Q: What does optB86b-vdW give for orthorhombic Cu5PdV2 (C222) (remark: not the ground state; doubtful: it includes the strain energy of another functional's geometry)?
A: The mixing energy relative to VPd3 and VCu3 in the I4/mmm structure is 13.84 meV atom⁻¹.